DFT results

| formula | case | theory | remark | result |
|---|---|---|---|---|
| amorphous SiO2 with 4.1 OH per nm² | Si atom (in SiH2; bonded to 2 H, and to O and Si of the surface) of reacted SiH2 (inserted into a surface Si-O bond), coverage 0.69 per nm² | PBEsol ΔSCF on r2SCAN+rVV10 geometries | its lab check passed, but had no case like this; one small patch, and a learned potential made the glass; the surface is metastable, as it has a lower form; other products may be lower | Si 2p3/2 XPS peak position on a binding-energy scale zeroed at the adsorbate-free surface's vacuum level and calibrated with one measured line 107.00 eV; Si 2p3/2 chemical shift referenced to the substrate's own Si 2p3/2 line -1.59 eV |
| bare NiSi(010), in the setting Pnma, whose b is the shortest axis | Si atom (bonded to 3 N, and to Ni of the surface) of intact adsorbed SiH(NMe2)3, coverage 0.89 per nm² | RPBE ΔSCF on r2SCAN+rVV10 geometries | its lab check passed, but had no case like this; the thin slab distorts; the surface is metastable, as it has a lower form; at best metastable, as a reacted form is lower | E$_{B}$(Si 2p3/2) (E$_{F}$ = 0, calibrated to one experimental line) 101.45 eV; Si 2p3/2 chemical shift referenced to the substrate's own Si 2p3/2 line 1.77 eV |
| Si(100)-2×1 surface saturated with H–Si–Si–OH dimers, all oriented the same way within a row | surface Si atom (bonded to 3 Si, and to Cl of the adsorbate; 1.6 Å below the adsorbate-free surface's top heavy atom) beside reacted BCl3 (split into BCl2HO (with OH from the slab, with no bond to the surface) and Cl (on Si)), coverage 0.85 per nm² | HSE06 ΔSCF on r2SCAN+rVV10 geometries | its lab check passed, but had no case like this; other products may be lower | Si 2p3/2 XPS peak position on a binding-energy scale zeroed at the adsorbate-free surface's vacuum level and calibrated with one measured line 104.76 eV; Si 2p3/2 chemical shift referenced to the substrate's own Si 2p3/2 line 1.08 eV |
| bare Si0.5Ge0.5(100), with buckled dimers (p(2×2)) | surface Si atom (bonded to 2 Si and Ge, and to O of the adsorbate; 0.7 Å below the adsorbate-free surface's top heavy atom) beside intact adsorbed MeOH, coverage 0.82 per nm² | PBEsol ΔSCF on r2SCAN+rVV10 geometries | one random arrangement of the alloy | Si 2p3/2 XPS peak position on a binding-energy scale zeroed at the adsorbate-free surface's vacuum level and calibrated with one measured line 105.05 eV; Si 2p3/2 chemical shift referenced to the substrate's own Si 2p3/2 line 0.75 eV |